Compound  Functional  Remark  Result
body-centered cubic tantalum(110)/tetragonal silver aluminum selenide (101), coincidence cell 2  r²SCAN+rVV10  -  shortest nearest-neighbor distance across the interface 2.60 Å; interface dipole 0.754 eV
fcc cobalt(110)/fcc copper(110), coincidence cell 3  r²SCAN+rVV10  -  ideal work of separation (W_sep) 4.64 J/m^2; shortest nearest-neighbor distance across the interface 2.47 Å; contact potential difference (CPD) -0.0305 eV
body-centered cubic lithium(110)/α-Ti3SiC2(0001)  r²SCAN+rVV10  -  ideal work of separation (W_sep) 2.43 J/m^2; shortest nearest-neighbor distance across the interface 2.54 Å; contact potential difference (CPD) -1.68 eV
matlockite-type calcium hydride bromide (001)/cubic hafnium oxide (110)  r²SCAN+rVV10  -  ideal work of separation (W_sep) 0.332 J/m^2; shortest nearest-neighbor distance across the interface 3.08 Å; interface dipole -0.315 eV
MoSi2N4/phosphorene van der Waals heterostructure  r²SCAN+rVV10  -  E_bind 19.2 meV/Å^2; interface spacing 3.45 Å; interface dipole -0.152 eV
CuAu-I-type platinum manganese (001)/cubic zinc selenide (100) stack  r²SCAN+rVV10 with HSE06 band edges  this method failed a lab check: a barrier's change between two metals on one substrate  ΦBn 1.32 eV; ΦBp 1.02 eV
Pn-3m SiC2N4(110) on Cc Cu2GeSe3(010)  r²SCAN+rVV10  -  ideal work of separation (W_sep) 0.276 J/m^2; shortest nearest-neighbor distance across the interface 1.88 Å; interface dipole 0.438 eV
face-centered cubic platinum(110)/proustite silver thioarsenite (11-20)  r²SCAN+rVV10  -  shortest nearest-neighbor distance across the interface 2.28 Å; interface dipole 0.221 eV